Computed values

r2SCAN meta-GGA run on tetragonal Y₂Cu₂Au (P4/mbm) finished: ε2 at 0.5 eV excluding the intraband (Drude) term = 92, ε2 at 0.75 eV excluding the intraband (Drude) term = 42, ε2 at 1 eV excluding the intraband (Drude) term = 22, ε2 at 1.25 eV excluding the intraband (Drude) term = 21, ε2 at 1.5 eV excluding the intraband (Drude) term = 18, ε2 at 2 eV excluding the intraband (Drude) term = 11
r2SCAN meta-GGA run on tetragonal Ti₅CoZn₄ (P4/mmm) finished: ε2 at 0.5 eV excluding the intraband (Drude) term = 37, ε2 at 0.75 eV excluding the intraband (Drude) term = 35, ε2 at 1 eV excluding the intraband (Drude) term = 32, ε2 at 1.25 eV excluding the intraband (Drude) term = 28, ε2 at 1.5 eV excluding the intraband (Drude) term = 28, ε2 at 2 eV excluding the intraband (Drude) term = 19
r²SCAN+rVV10 run on Ba2ScHfS6 (Fm-3m) finished: ε2 at 3 eV excluding the intraband (Drude) term = 4.9, ε2 at 5 eV excluding the intraband (Drude) term = 4.7
r2SCAN meta-GGA run on orthorhombic CaAu₂In₃ (Pmc2₁) finished: ε2 at 0.5 eV excluding the intraband (Drude) term = 111, ε2 at 0.75 eV excluding the intraband (Drude) term = 79, ε2 at 1 eV excluding the intraband (Drude) term = 65, ε2 at 1.25 eV excluding the intraband (Drude) term = 60, ε2 at 1.5 eV excluding the intraband (Drude) term = 35, ε2 at 2 eV excluding the intraband (Drude) term = 21
r2SCAN meta-GGA run on Cr2MnCo (Pmmm) finished: ε2 at 0.5 eV excluding the intraband (Drude) term = 49, ε2 at 0.75 eV excluding the intraband (Drude) term = 31, ε2 at 1 eV excluding the intraband (Drude) term = 21, ε2 at 1.25 eV excluding the intraband (Drude) term = 18, ε2 at 1.5 eV excluding the intraband (Drude) term = 22, ε2 at 2 eV excluding the intraband (Drude) term = 25
r2SCAN meta-GGA run on tetragonal ScZrInGa (P4mm) finished: ε2 at 3 eV excluding the intraband (Drude) term = 16, ε2 at 5 eV excluding the intraband (Drude) term = 11
r2SCAN meta-GGA run on trigonal CaLa (P3̄m1) finished: ε2 at 0.5 eV excluding the intraband (Drude) term = 62, ε2 at 0.75 eV excluding the intraband (Drude) term = 44, ε2 at 1 eV excluding the intraband (Drude) term = 31, ε2 at 1.25 eV excluding the intraband (Drude) term = 27, ε2 at 1.5 eV excluding the intraband (Drude) term = 23, ε2 at 2 eV excluding the intraband (Drude) term = 17
r2SCAN meta-GGA run on orthorhombic BaNiZn₄ (Immm) finished: ε2 at 3 eV excluding the intraband (Drude) term = 9.7, ε2 at 5 eV excluding the intraband (Drude) term = 4.2
r2SCAN meta-GGA run on orthorhombic TaNb₁₂Pd₃ (Pmmm) finished: ε2 at 3 eV excluding the intraband (Drude) term = 15, ε2 at 5 eV excluding the intraband (Drude) term = 13
r2SCAN meta-GGA run on tetragonal LiRu₂B₂ (P4/mbm) finished: ε2 at 0.5 eV excluding the intraband (Drude) term = 25, ε2 at 0.75 eV excluding the intraband (Drude) term = 29, ε2 at 1 eV excluding the intraband (Drude) term = 20, ε2 at 1.25 eV excluding the intraband (Drude) term = 15, ε2 at 1.5 eV excluding the intraband (Drude) term = 22, ε2 at 2 eV excluding the intraband (Drude) term = 23
r2SCAN meta-GGA run on tetragonal Sr₂PdCu₃Ga₄ (P4̄m2) finished: ε2 at 0.5 eV excluding the intraband (Drude) term = 73, ε2 at 0.75 eV excluding the intraband (Drude) term = 52, ε2 at 1 eV excluding the intraband (Drude) term = 40, ε2 at 1.25 eV excluding the intraband (Drude) term = 26, ε2 at 1.5 eV excluding the intraband (Drude) term = 23, ε2 at 2 eV excluding the intraband (Drude) term = 11
r2SCAN meta-GGA run on tetragonal LaPd₃B (P4mm) finished: ε2 at 3 eV excluding the intraband (Drude) term = 12, ε2 at 5 eV excluding the intraband (Drude) term = 7.7
r2SCAN meta-GGA run on hexagonal Mg₃RhIr₂Sn₃ (P6̄2m) finished: ε2 at 0.5 eV excluding the intraband (Drude) term = 64, ε2 at 0.75 eV excluding the intraband (Drude) term = 50, ε2 at 1 eV excluding the intraband (Drude) term = 36, ε2 at 1.25 eV excluding the intraband (Drude) term = 27, ε2 at 1.5 eV excluding the intraband (Drude) term = 18, ε2 at 2 eV excluding the intraband (Drude) term = 13
r2SCAN meta-GGA run on rhombohedral Fe₄Co₃ (R3̄m) finished: ε2 at 0.5 eV excluding the intraband (Drude) term = 29, ε2 at 0.75 eV excluding the intraband (Drude) term = 29, ε2 at 1 eV excluding the intraband (Drude) term = 28, ε2 at 1.25 eV excluding the intraband (Drude) term = 25, ε2 at 1.5 eV excluding the intraband (Drude) term = 21, ε2 at 2 eV excluding the intraband (Drude) term = 18
r2SCAN meta-GGA run on La2Rh4ZnP3 (P-4m2) finished: ε2 at 0.5 eV excluding the intraband (Drude) term = 48, ε2 at 0.75 eV excluding the intraband (Drude) term = 27, ε2 at 1 eV excluding the intraband (Drude) term = 28, ε2 at 1.25 eV excluding the intraband (Drude) term = 27, ε2 at 1.5 eV excluding the intraband (Drude) term = 19, ε2 at 2 eV excluding the intraband (Drude) term = 17
r2SCAN meta-GGA run on LiSr2AlSi2 (Ibam) finished: ε2 at 0.5 eV excluding the intraband (Drude) term = 4.6, ε2 at 0.75 eV excluding the intraband (Drude) term = 5.5, ε2 at 1 eV excluding the intraband (Drude) term = 5.1, ε2 at 1.25 eV excluding the intraband (Drude) term = 5.6, ε2 at 1.5 eV excluding the intraband (Drude) term = 7.3, ε2 at 2 eV excluding the intraband (Drude) term = 14
r2SCAN meta-GGA run on MgAgAu4Zn2 (R-3m) finished: ε2 at 0.5 eV excluding the intraband (Drude) term = 66, ε2 at 0.75 eV excluding the intraband (Drude) term = 39, ε2 at 1 eV excluding the intraband (Drude) term = 21, ε2 at 1.25 eV excluding the intraband (Drude) term = 14, ε2 at 1.5 eV excluding the intraband (Drude) term = 12, ε2 at 2 eV excluding the intraband (Drude) term = 9.8
r2SCAN meta-GGA run on monoclinic Sr₂Ni₂Zn (C2/c) finished: ε2 at 3 eV excluding the intraband (Drude) term = 9.1, ε2 at 5 eV excluding the intraband (Drude) term = 3.0
r2SCAN meta-GGA run on CePd6Cd (P4/mmm) finished: ε2 at 3 eV excluding the intraband (Drude) term = 20, ε2 at 5 eV excluding the intraband (Drude) term = 7.4
r2SCAN meta-GGA run on orthorhombic Mg₂Pt₅Si (Pbam) finished: ε2 at 0.5 eV excluding the intraband (Drude) term = 27, ε2 at 0.75 eV excluding the intraband (Drude) term = 40, ε2 at 1 eV excluding the intraband (Drude) term = 45, ε2 at 1.25 eV excluding the intraband (Drude) term = 50, ε2 at 1.5 eV excluding the intraband (Drude) term = 49, ε2 at 2 eV excluding the intraband (Drude) term = 30
r2SCAN meta-GGA run on monoclinic YCuAg (P2₁/c) finished: ε2 at 3 eV excluding the intraband (Drude) term = 7.5, ε2 at 5 eV excluding the intraband (Drude) term = 4.8
r2SCAN meta-GGA run on monoclinic Ca₂MgGa₃ (Cm) finished: ε2 at 0.5 eV excluding the intraband (Drude) term = 18, ε2 at 0.75 eV excluding the intraband (Drude) term = 26, ε2 at 1 eV excluding the intraband (Drude) term = 20, ε2 at 1.25 eV excluding the intraband (Drude) term = 20, ε2 at 1.5 eV excluding the intraband (Drude) term = 27, ε2 at 2 eV excluding the intraband (Drude) term = 31
r²SCAN+rVV10 run on La6CuSe5 (C2/m) finished: ε2 at 3 eV excluding the intraband (Drude) term = 4.8, ε2 at 5 eV excluding the intraband (Drude) term = 6.4
r²SCAN+U run on cubic CaCu₃Co₄O₁₂ (Im3̄) finished: ε2 at 0.5 eV excluding the intraband (Drude) term = 1.8, ε2 at 0.75 eV excluding the intraband (Drude) term = 0.76, ε2 at 1 eV excluding the intraband (Drude) term = 1.4, ε2 at 1.25 eV excluding the intraband (Drude) term = 2.2, ε2 at 1.5 eV excluding the intraband (Drude) term = 3.7, ε2 at 2 eV excluding the intraband (Drude) term = 5.1